{"compound": "quartz-type GeO₂", "method": "DFT-r2SCAN", "D_calc [g cm⁻³]": 4.26, "energy relative to competing phases [meV atom⁻¹]": 58, "E_coh [eV/atom]": 4.95, "observed": "density = 4.228 g/cm³ (α-quartz type, 298 K), cohesive energy = 4.9094 eV per atom (hexagonal, 0 K)"}
{"compound": "BaGaN", "space_group": "C2/m", "method": "DFT-r2SCAN", "D_calc [g cm⁻³]": 5.19, "energy relative to competing phases [meV atom⁻¹]": 46, "E_coh [eV/atom]": 3.85, "density of states at the Fermi level [per eV per atom]": 0.24}
{"compound": "ScNbCN", "space_group": "R3m", "method": "DFT-r2SCAN", "D_calc [g cm⁻³]": 6.00, "energy relative to competing phases [meV atom⁻¹]": 138, "E_coh [eV/atom]": 6.99, "density of states at the Fermi level [per eV per atom]": 0.34}
{"compound": "ZnBeSi₂N₄", "space_group": "Pc", "method": "DFT-r2SCAN", "D_calc [g cm⁻³]": 4.17, "energy relative to competing phases [meV atom⁻¹]": 31, "E_coh [eV/atom]": 5.37}
{"compound": "ZrPt₈", "space_group": "I4/mmm", "method": "DFT-r2SCAN", "D_calc [g cm⁻³]": 19.39, "energy relative to competing phases [meV atom⁻¹]": -35, "E_coh [eV/atom]": 6.23, "density of states at the Fermi level [per eV per atom]": 0.93}
{"compound": "Pd₄CuGa", "space_group": "C2/m", "method": "DFT-r2SCAN", "D_calc [g cm⁻³]": 10.96, "energy relative to competing phases [meV atom⁻¹]": 16, "E_coh [eV/atom]": 4.24, "density of states at the Fermi level [per eV per atom]": 0.33}
{"compound": "Hf₃CBi", "space_group": "Cmcm", "method": "DFT-r2SCAN", "D_calc [g cm⁻³]": 13.35, "energy relative to competing phases [meV atom⁻¹]": 0, "E_coh [eV/atom]": 6.38, "density of states at the Fermi level [per eV per atom]": 0.41}
{"compound": "CaSnO₃", "space_group": "R-3", "method": "DFT-r2SCAN", "D_calc [g cm⁻³]": 5.14, "energy relative to competing phases [meV atom⁻¹]": 13, "E_coh [eV/atom]": 5.26, "observed": "CaSnO3 (perovskite type, Pnma): density = 5.572 g/cm³ (X-ray cell volume)"}
{"compound": "AgV(SO₄)₂", "space_group": "C2/m", "method": "r2SCAN+U", "D_calc [g cm⁻³]": 3.78, "energy relative to competing phases [meV atom⁻¹]": -1}
{"compound": "ZrMo₇S₁₆", "space_group": "Cm", "method": "r2SCAN+D4", "D_calc [g cm⁻³]": 4.78, "energy relative to competing phases [meV atom⁻¹]": 66}
{"compound": "NaVSi₂O₆", "space_group": "C2/c", "method": "r2SCAN+U", "D_calc [g cm⁻³]": 3.51, "energy relative to competing phases [meV atom⁻¹]": -42}
{"compound": "SrSc₄Si₅O₁₇", "space_group": "P2₁/m", "method": "r2SCAN+rVV10", "D_calc [g cm⁻³]": 3.56, "energy relative to competing phases [meV atom⁻¹]": 0, "E_coh [eV/atom]": 6.84}
{"compound": "KBaPrWO₆", "space_group": "F-43m", "method": "DFT-r2SCAN", "D_calc [g cm⁻³]": 6.34, "energy relative to competing phases [meV atom⁻¹]": 22}
{"compound": "LaBi₃S₆", "space_group": "P2₁/m", "method": "DFT-r2SCAN", "D_calc [g cm⁻³]": 6.31, "energy relative to competing phases [meV atom⁻¹]": 24, "E_coh [eV/atom]": 3.77}
{"compound": "SrLaInO₄", "space_group": "Pnma", "method": "DFT-r2SCAN", "D_calc [g cm⁻³]": 6.49, "energy relative to competing phases [meV atom⁻¹]": 43, "E_coh [eV/atom]": 5.60}
{"compound": "Zr2Pd3Cd", "space_group": "P4mm", "method": "DFT-r2SCAN", "D_calc [g cm⁻³]": 9.41, "energy relative to competing phases [meV atom⁻¹]": 4, "E_coh [eV/atom]": 4.78, "density of states at the Fermi level [per eV per atom]": 0.48}
{"compound": "La₃Ni₂Si₂N₃", "space_group": "I4/mmm", "method": "DFT-r2SCAN", "D_calc [g cm⁻³]": 6.59, "energy relative to competing phases [meV atom⁻¹]": -5, "E_coh [eV/atom]": 5.75, "density of states at the Fermi level [per eV per atom]": 0.37}
{"compound": "HgTe", "space_group": "F-43m", "method": "HSE06+D3", "D_calc [g cm⁻³]": 8.14, "observed": "density = 8.1 g/cm³ (zincblende, 300 K)"}
{"compound": "YAl₃Ge₃", "space_group": "R-3", "method": "r2SCAN+rVV10", "D_calc [g cm⁻³]": 4.24, "energy relative to competing phases [meV atom⁻¹]": 4, "E_coh [eV/atom]": 4.31, "density of states at the Fermi level [per eV per atom]": 0.12}
{"compound": "Zr₃TaO", "space_group": "Pm-3m", "method": "DFT-r2SCAN", "D_calc [g cm⁻³]": 8.69, "energy relative to competing phases [meV atom⁻¹]": 109, "E_coh [eV/atom]": 6.68, "density of states at the Fermi level [per eV per atom]": 0.50}
{"compound": "Pb₇Al₁₆SbTe₃₂", "space_group": "I422", "method": "HSEsol", "D_calc [g cm⁻³]": 5.88, "energy relative to competing phases [meV atom⁻¹]": 31}
{"compound": "MgGeO₃ ilmenite", "method": "DFT-r2SCAN", "D_calc [g cm⁻³]": 4.96, "E_coh [eV/atom]": 5.16, "observed": "density = 4.97 g/cm³ (ilmenite)"}
{"compound": "K₂PtAs₂Se₆", "space_group": "P-3", "method": "r2SCAN+rVV10", "D_calc [g cm⁻³]": 5.08, "energy relative to competing phases [meV atom⁻¹]": 20, "E_coh [eV/atom]": 3.37}
{"compound": "Mg₁₆Sn₁₅AsO₄₈", "space_group": "R3", "method": "r2SCANh", "D_calc [g cm⁻³]": 5.61, "energy relative to competing phases [meV atom⁻¹]": 38}
{"compound": "Ga₄SnSb₂Te", "space_group": "I-42m", "method": "DFT-r2SCAN", "D_calc [g cm⁻³]": 5.43, "energy relative to competing phases [meV atom⁻¹]": 18, "E_coh [eV/atom]": 2.96}
{"compound": "LaC", "space_group": "I4/mmm", "method": "DFT-r2SCAN", "D_calc [g cm⁻³]": 6.12, "E_coh [eV/atom]": 5.53, "density of states at the Fermi level [per eV per atom]": 0.671}
{"compound": "Y₂PbO", "space_group": "I-42d", "method": "DFT-r2SCAN", "D_calc [g cm⁻³]": 6.96, "energy relative to competing phases [meV atom⁻¹]": 236, "E_coh [eV/atom]": 5.30}
{"compound": "Ca₂InN", "space_group": "Cmcm", "method": "DFT-PBEsol", "D_calc [g cm⁻³]": 4.06, "energy relative to competing phases [meV atom⁻¹]": -17, "density of states at the Fermi level [per eV per atom]": 0.31, "observed": "Ca2InN (orthorhombic): density = 3.915 g/cm³ (single crystal, 160 K, X-ray density from lattice parameters)"}
{"compound": "CsGaP", "space_group": "C2/m", "method": "DFT-r2SCAN", "D_calc [g cm⁻³]": 4.37, "energy relative to competing phases [meV atom⁻¹]": 43, "E_coh [eV/atom]": 2.79}
{"compound": "MgMn₂O(PO₄)₂", "space_group": "Pnma", "method": "r2SCAN+U", "D_calc [g cm⁻³]": 3.53, "energy relative to competing phases [meV atom⁻¹]": 47}
{"compound": "Ir₂In₅", "space_group": "C2/c", "method": "DFT-r2SCAN", "D_calc [g cm⁻³]": 11.00, "energy relative to competing phases [meV atom⁻¹]": 11, "E_coh [eV/atom]": 4.00, "density of states at the Fermi level [per eV per atom]": 0.29}
{"compound": "VNi₂Ir", "space_group": "P4/mmm", "method": "DFT-r2SCAN", "D_calc [g cm⁻³]": 12.53, "energy relative to competing phases [meV atom⁻¹]": 3, "E_coh [eV/atom]": 5.61, "density of states at the Fermi level [per eV per atom]": 0.63}